First-principles data

MgZnGa (P-6m2), Li substituting for Zn, 1 in 12
functional: r2SCAN+D3(BJ)
remark: doubtful: the cell's symmetry or starting geometry may have kept it from a lower structure
energy of substitution: -0.39 eV

rock-salt ScS (Fm-3m), B substituting for S, 1 in 16
functional: HSE06
remark: doubtful
energy of substitution: 1.75 eV

intermetallic Ti12AgIn3 (P4/mmm), Cd on the In site (CdIn) (site 2 of 2), 1 out of 6
functional: PBEsol
energy of substitution: 0.66 eV

Ag4TeO4S (P2_13), As on the O site (AsO) (site 2 of 2), 1 out of 16
functional: MACE-MPA-0 (machine-learned potential)
energy of substitution: 3.36 eV

platinum sulfide PtS (P4_2/m), Hf on the Pt site (HfPt) (site 1 of 3), 1 out of 16
functional: BLYP
remark: doubtful: it includes the strain energy of another functional's geometry
energy of substitution: -1.92 eV

Zr2AuAg (I4/mmm), Zn substituting for Ag, 1 in 8
functional: PBEsol
energy of substitution: -0.33 eV

ScCuOS (R-3m), Se on the O site (SeO), 1 out of 8
functional: PBEsol
energy of substitution: 5.17 eV

Mg3SSe2 (Cc), Te on the S site (TeS), 1 out of 6
functional: PBEsol+D3(BJ)
remark: doubtful: it includes the strain energy of another functional's geometry
energy of substitution: 1.74 eV

Rh2O3(II)-type Fe2O3 (Pbcn), Si on the O site (SiO) (site 1 of 2), 1 out of 24
functional: r2SCAN
remark: doubtful
energy of substitution: -0.56 eV

T′-phase lanthanum copper oxide, B substituting for Cu, 1 in 5
functional: r2SCAN+D3(BJ)-ATM
energy of substitution: -3.86 eV

gallium selenide GaSe (P-6m2), Bi on the Ga site (BiGa) (site 1 of 2), 1 out of 16
functional: LDA
remark: doubtful: it includes the strain energy of another functional's geometry
energy of substitution: 2.08 eV

titanium molybdenum silicide Ti2Mo3Si4 (P2_1/c), Ge on the Si site (GeSi) (next to 4 Mo, 1 Si and 4 Ti), 1 out of 16
functional: PET-OMat-S (machine-learned potential)
energy of substitution: 0.55 eV

Zn2SiO4 (I-42d), Zr substituting for Zn, 1 in 8
functional: PET-OMAD-S (machine-learned potential)
energy of substitution: -1.31 eV

Ge7S2Se4Te (R3m), As on the Te site (AsTe), 1 out of 4
functional: MACE-MPA-0 (machine-learned potential)
energy of substitution: 0.37 eV

SrMgGe (Pnma), P substituting for Ge, 1 in 8
functional: MACE-MPA-0 (machine-learned potential)
energy of substitution: -0.74 eV

Nb3Sb2Te5 (I-43m), S substituting for Te (4-fold site), 1 in 20
functional: PET-OMAD-S (machine-learned potential)
energy of substitution: -0.06 eV